First-principles data

clean W(110), reaction C8H10N* + H2 → PhNMe2 + H* at a full inhibitor layer of N,N-dimethylaniline (bound by PhNMe2 → C8H10N* + ½ H2; 2.0 per nm²), surface cell area 1.48 nm² | RPBE//r2SCAN+rVV10 (remark: r2SCAN+rVV10 missed its lab check on layers' densities and losses; other bonds change too) | energy change of reaction from isolated reactants to adsorbed products: -0.77 eV | net reaction energy with reactants and products at infinite separation: -0.98 eV | desorption energy of the gaseous by-product: -0.20 eV
clean Cu(111), reaction [C5H7O2]* + HfCp(OMe)3 → OMe* + [C5H7O2]Hf(C5H5)(OMe)2* (HfCp(OMe)3 = (cyclopentadienyl)trimethoxohafnium) at a full inhibitor layer of acetylacetone (enol) (bound by Hacac → C5H7O2* + ½ H2; 2.7 per nm²), surface cell area 1.48 nm², p = 10 Pa | transition-state theory on r2SCAN+rVV10 (remark: not checked against measurements; a higher saddle may lie on the way; an unconfirmed saddle; with estimated vibrations) | Arrhenius activation energy at 250 °C, relative to the adsorbed state: 0.88 eV | log10 of the forward prefactor in s⁻¹ at 250 °C, with the adsorbed state as the initial state: 10.5 | log10 k_fwd (k_fwd in s⁻¹, adsorbed reactant) at 250 °C: 2.1 | log10 of the forward rate per site in s⁻¹ at 250 °C, ignoring the reverse reaction: -7.1
amorphous SiO2 surface bearing 4.1 OH groups per nm², reaction [C2H3O2]* + Mo(MeCp)(CO)2(NO) → [C2H3O2]Mo(MeCp)(CO)(NO)* + CO (Mo(MeCp)(CO)2(NO) = dicarbonyl(methylcyclopentadienyl)(nitrosyl)molybdenum) at a full inhibitor layer of acetic acid (bound by AcOH + OH* → C2H3O2* + H2O; 3.4 per nm²), less one molecule per cell,, surface cell area 1.45 nm², p = 10 Pa | transition-state theory on ωB97M-V//r2SCAN+rVV10 (remark: not checked against measurements; from a constrained structure, not a true saddle; one patch of a glass that a learned potential made; the slab has a lower form; with estimated vibrations) | Arrhenius activation energy at 250 °C, relative to the adsorbed state: 1.41 eV | log10 k_fwd (k_fwd in s⁻¹, adsorbed reactant) at 250 °C: -1.1 | lg(k_rev/s⁻¹), T = 250 °C: 11.6 | log10 of the reactive uptake coefficient at 250 °C: -11.7
pristine TiN(100), reaction Ru(tmm)(CO)3 → Ru(tmm)(CO)2* + CO* (Ru(tmm)(CO)3 = tricarbonyl(trimethylenemethane)ruthenium) at a full inhibitor layer of butylsilane (bound by SiH3(nBu) → SiC4H11* + ½ H2; 5.6 per nm²), surface cell area 1.78 nm², p = 10 Pa | transition-state theory on r2SCAN+rVV10 (remark: not checked against measurements; from a constrained structure, not a true saddle; its electronic state is in doubt; with estimated vibrations) | Arrhenius activation energy at 250 °C, relative to the adsorbed state: 5.47 eV | log10 of the forward prefactor in s⁻¹ at 250 °C, with the adsorbed state as the initial state: 11.3 | log10 k_fwd (k_fwd in s⁻¹, adsorbed reactant) at 250 °C: -41.4
bare cubic TaN(100), distorted, full inhibitor layer of pyridine (bound by pyridine → C5H4N* + ½ H2), 1.54 nm² cell, 5.2 molecules per nm² | r2SCAN+rVV10 (remark: its electronic state is in doubt; r2SCAN+rVV10's magnetism here may be an artefact) | widest opening diameter with the most weakly bound molecule removed: 2.0 Å | fractional coverage based on van der Waals radii: 0.97 | diameter of the largest opening between the molecules: 0.8 Å | mean height of the topmost atoms of the molecules above the surface: 4.9 Å
amorphous HfO2 surface with OH groups at a density of 6.7 nm⁻², following the adsorption step Ru(PhEt)(Et-chd) + O-H* → O-Ru(PhEt)(Et-chd·H)*, reaction Ru(PhEt)(Et-chd·H)* + H2 → Ru(Et-chd·H)(H2)* + PhEt (with further changes of bonds), surface cell area 1.19 nm², p = 10 Pa | transition-state theory on r2SCAN+rVV10 (remark: not checked against measurements; a lower path may exist; one patch of a glass that a learned potential made; the precursor's own reaction is doubtful; the saddle covers only part of the step; with estimated vibrations) | log10 of the forward prefactor in s⁻¹ at 250 °C, with the adsorbed state as the initial state: 11.3 | log10 k_fwd (k_fwd in s⁻¹, adsorbed reactant) at 250 °C: -0.8
amorphous MoO3 surface bearing 4.1 OH groups per square nanometer, a model of the native oxide on Mo metal, reaction Ru(EtCp)2 → C14H17Ru* + H* (by C-H scission; Ru(EtCp)2 = bis(ethylcyclopentadienyl)ruthenium) at a full inhibitor layer of aniline (bound by aniline + OH* → C6H6N* + H2O; 2.7 per nm²), surface cell area 1.46 nm², p = 10 Pa | transition-state theory on rev-vdW-DF2//r2SCAN+rVV10 (remark: not checked against measurements; from a constrained structure, not a true saddle; one patch of a glass that a learned potential made; with estimated vibrations) | Arrhenius activation energy at 250 °C, relative to the adsorbed state: 1.53 eV | log10 k_fwd (k_fwd in s⁻¹, adsorbed reactant) at 250 °C: -1.1 | lg(k_rev/s⁻¹), T = 250 °C: 3.3 | log10 of the forward rate per site in s⁻¹ at 250 °C, ignoring the reverse reaction: -8.4
adsorbate-free (111) surface of CoSi2 whose outermost trilayer is Si-Co-Si, HfCl4 adsorbed on a full inhibitor layer of butanethiol (bound by BuSH → C4H9S* + H*; 3.6 per nm²), less one molecule per cell,, surface cell area 1.10 nm² | rev-vdW-DF2//r2SCAN+rVV10 (remark: not checked against measurements) | adsorption energy for molecular (undissociated) adsorption, negative if favorable: -0.57 eV
amorphous Si3N4 surface with 4.3 NH2 nm⁻² and 4.3 NH nm⁻², reaction N-H* + Ru(EtCp)2 → N-Ru(EtCp)* + EtCpH (Ru(EtCp)2 = bis(ethylcyclopentadienyl)ruthenium) at a full inhibitor layer of pinacolborane (bound by HBpin + H* → BC6H12O2* + H2; 1.7 per nm²), less one molecule per cell,, surface cell area 1.16 nm² | optB88-vdW//r2SCAN+rVV10 (remark: not checked against measurements; its edge-sharing tetrahedra may be unusually reactive; one patch of a glass that a learned potential made; the slab has a lower form) | transition-state level, with the zero of energy at the separated reactants: 0.86 eV | reaction barrier from the adsorbed state: 2.35 eV | TS energy on the inhibited surface relative to that on the uninhibited surface, each at its best site: -0.44 eV | energy change of reaction from isolated reactants to adsorbed products: 0.46 eV | net reaction energy with reactants and products at infinite separation: 1.73 eV
clean Ru(0001), bis(ethylcyclopentadienyl)ruthenium adsorbed on a full inhibitor layer of butyl(dimethylamino)dimethylsilane (bound by SiMe2(nBu)(NMe2) → SiC8H20N* + ½ H2; 1.9 per nm²), surface cell area 1.57 nm² | rev-vdW-DF2//r2SCAN+rVV10 (remark: not checked against measurements) | adsorption energy for molecular (undissociated) adsorption, negative if favorable: -0.66 eV
w-CoO(0001) with a bridging OH density of 5.7 × 10¹⁴ cm⁻² (Co native oxide model), (cyclopentadienyl)tris(dimethylamido)hafnium adsorbed, surface cell area 1.40 nm², p = 10 Pa | transition-state theory on rev-vdW-DF2//r2SCAN+rVV10 (remark: not checked against measurements; includes a rearrangement of the surface; this method nearly closes the oxide's gap) | log10(equilibrium coverage) of the molecularly adsorbed species at 250 °C, as a fraction of sites and with reactions neglected: -8.0
clean Co(0001), H2 adsorbed on a full inhibitor layer of acetylacetone (enol) (bound by Hacac → C5H7O2* + ½ H2; 2.7 per nm²), surface cell area 1.47 nm² | transition-state theory on optB88-vdW//r2SCAN+rVV10 (remark: r2SCAN+rVV10 missed its lab check on layers' densities and losses) | log10 of the molecular desorption rate constant in s⁻¹ at 250 °C: 13.0 | log10 of the molecular desorption rate constant in s⁻¹ at 350 °C: 13.0 | log10 of the molecular desorption rate constant in s⁻¹ at 450 °C: 13.0
Si0.5Ge0.5(100)-(2×1) slab with one H adsorbed on each atom of the surface dimers, RuO4 adsorbed, surface cell area 1.22 nm² | transition-state theory on rev-vdW-DF2//r2SCAN+rVV10 (remark: not checked against measurements; a lower, reacted state exists; one random arrangement of the alloy) | Arrhenius parameter Ea of molecular desorption at 250 °C: 0.30 eV | log10 of the molecular desorption rate constant in s⁻¹ at 150 °C: 11.4 | log10 of the molecular desorption rate constant in s⁻¹ at 250 °C: 12.2 | log10 of the molecular desorption rate constant in s⁻¹ at 350 °C: 12.6 | log10 of the molecular desorption rate constant in s⁻¹ at 450 °C: 12.9
pristine NiAl(110), reaction HfCp(NMe2)3 → C11H22HfN3* + H* (by C-H scission; HfCp(NMe2)3 = (cyclopentadienyl)tris(dimethylamido)hafnium), surface cell area 0.92 nm², p = 10 Pa | transition-state theory on rev-vdW-DF2//r2SCAN+rVV10 (remark: this method missed its lab check on sticking probabilities; crowded by its periodic images) | Arrhenius activation energy at 250 °C, relative to the adsorbed state: 1.09 eV | log10 k_fwd (k_fwd in s⁻¹, adsorbed reactant) at 250 °C: 4.9
Si(100)-(2×1), with one NH2 and one H on each dimer, and every NH2 on the same side of the row, reaction [C4H9S]* + HfCl4 → Cl* + [C4H9S]HfCl3 at a full inhibitor layer of butanethiol (bound by BuSH + NH2* → C4H9S* + NH3; 3.4 per nm²), less one molecule per cell,, 1.18 nm² cell | optB88-vdW//r2SCAN+rVV10 (remark: not checked against measurements; an unconfirmed saddle) | transition-state level, with the zero of energy at the separated reactants: -0.30 eV | reaction barrier from the adsorbed state: 1.27 eV